Simulation summary

ScInSi2O7 [C2] by PBE → ΔE_f -2.68 eV per atom
AgYO2 (silver yttrium oxide) [P6_3/mmc], -1% biaxial strain in the (11-20) plane by r2SCAN → computed E_g 3.02 eV
InAl2B3N6 [Amm2] by PET-OMAD-S+D3(BJ) (machine-learned potential) (remark: without LO-TO splitting) → ω_max(Γ) 1440 1/cm
ordered Mg0.75Cd0.25O [Cm] by LDA → ΔE_f -2.64 eV per atom
epsilon-gallium telluride [P-6m2] by PBE+D3(BJ) → density ρ 5.495 g/cc, mean nearest-neighbour distance 2.560 Å, lattice constant a 4.082 Å, unit-cell edge length c 16.53 Å, average nearest-neighbor distance at the 3-coordinate Te site 2.681 Å; vs experiment: GaTe (monoclinic, C2/m): density = 5.44 g/cm³
MoTiSi2 (molybdenum titanium silicide) [R-3m] by LDA → V/N 15.2 A^3/atom
gallium arsenide, on the lattice of GaP by PBEsol → electron effective mass m* 0.29 m_e; vs experiment: unstrained GaAs (zincblende, F-43m): electron mass = 0.07 m_e
Ca2Y2CSb2 [P-6m2] by PBE (remark: doubtful) → D(E) averaged from about 0.2 eV below to about 0.2 eV above E_F 0.090 states/eV per atom
HfSiC2 [P63mc] by PBE → electron effective mass m* 0.34 m_e
LiPd2Pb intermetallic [Fm-3m] by LDA → computed E_g 0.00 eV
Al3PSb2 [Imm2], on the lattice of Ga3PSb2 by PBEsol → computed E_g 0.71 eV
3C-silicon carbide [F-43m], +3% biaxial strain in the (001) plane, other dimensions held by non-SCC DFTB (tight binding) → energy difference ΔE with respect to the unstrained lattice 24.82 meV/atom, avg. in-plane stress (+ = tension) 11.17 GPa
PtNi3Ge4 [P4/mmm], at 10 GPa by PET-OMat-S (machine-learned potential) → V/N 13.0 A^3/atom
AgCuS2 (silver copper sulfide) [P2_1/c], -2.4% biaxial strain in the (001) plane by PBE → V/N 19.4 A^3/atom
CuVSSe [Pmm2], +0.5% biaxial strain in the (001) plane by PBEsol → D(E) averaged from about 0.2 eV below to about 0.2 eV above E_F 0.408 states/eV per atom, Fermi-surface average of v_F 2.548 10⁵ m/s, spin polarization P close to the Fermi level 99.79 %, largest atomic spin magnetic moment 1.821 μB, energy difference ΔE with respect to the unstrained lattice 0.200 meV/atom, avg. in-plane stress (+ = tension) 0.364 GPa
cassiterite (tin dioxide), +2% biaxial strain in the (001) plane by PBE → hole effective mass m_h* harmonically averaged over directions 1.519 m_e, avg. in-plane stress (+ = tension) 4.830 GPa
ordered Nb0.5Ta0.5Co [P4/mmm] by r2SCAN+rVV10 → computed E_g 0.00 eV
SnSi3CGe3 [Amm2] by PBEsol → largest Ge–ligand distance in the first coordination shell 2.655 Å
ordered Sn0.5Ge2.5N4 [R-3m] by PET-OMat-S (machine-learned potential) → elastic stiffness constant C44 131.9 GPa
Y3Si2F [P-4m2] by PBEsol → density ρ 4.165 g/cc, mean nearest-neighbour distance 2.593 Å, lattice constant a 3.905 Å, unit-cell edge length c 8.938 Å, mean distance between the Y site and its first-shell neighbors 2.593 Å
ordered Hf0.5Zr0.5N [P-6m2], +2.4% biaxial strain in the (0001) plane, other dimensions held by PBE → mean nearest-neighbour distance 2.314 Å, shortest Hf–neighbor distance in the first coordination shell 2.307 Å, largest Hf–ligand distance in the first coordination shell 2.307 Å
YRh2Si2 (yttrium rhodium silicide) [I4/mmm], at 2 GPa by MACE-MPA-0 (machine-learned potential) → lowest zone-center optical phonon frequency (negative if imaginary) 130.1 1/cm
LaYAl2O6 (lanthanum yttrium aluminum oxide) [I-42m], +3% biaxial strain in the (001) plane by SevenNet-0 (machine-learned potential) → V/N 11.2 A^3/atom
Ga3P2As [P3m1] by PBEsol → ΔE_f -0.37 eV per atom